| formula | space group | system | theory | remark | result |
|---|---|---|---|---|---|
| Hf3Ti3C2N3 | Cm | - | PBEsol | - | elastic shear modulus 152 GPa; Young's modulus of elasticity 373 GPa |
| CuAl2-type iron distannide | - | (1 0 1) face, slab: large | r2SCAN | - | DFT-r2SCAN adsorption energy of atomic carbon 3.94 eV; DFT-r2SCAN adsorption energy of atomic oxygen 0.35 eV; r²SCAN adsorption energy difference ΔE_C* − ΔE_O* 3.59 eV |
| orthorhombic Ca₄Cu₃Ga | Amm2, #38 | - | r2SCAN | - | elastic shear modulus 19 GPa; Young's modulus of elasticity 49 GPa |
| tetragonal Sm₅Pt₂In | I4/mcm, #140 | - | r2SCAN | 4f levels left out | calculated E_gap 0.00 eV |
| LaPtGa6 | P4/mmm | (112) surface | r2SCAN | - | electron work function 4.35 eV |
| monoclinic Cs₂Cu₂SnSe₂S₂ | C2/c, #15 | - | r²SCAN+rVV10 | - | bulk modulus 18 GPa |
| trigonal Re₇CN₂ | P3m1, #156 | - | r2SCAN | - | net magnetization 0.00 μB per atom |
| Nd7B8C8TeSeS3 | P1 | - | r²SCAN+rVV10 | - | bulk modulus 127 GPa |
| tetragonal PbAu₈In₇Se₁₆ | P-4, #81 | - | HSEsol | - | net magnetization 0.00 μB per atom |
| PbGe51 | P1 | - | r²SCANh | - | formation enthalpy 0.06 eV atom⁻¹ |
| orthorhombic Ba₂Pt | Pnma, #62 | (1 0 1) face | r²SCAN+rVV10 | - | specific surface energy 0.41 J/m^2 |
| MgW2N4 | R-3m | - | r2SCAN | - | V/N 9.6 Å³ per atom |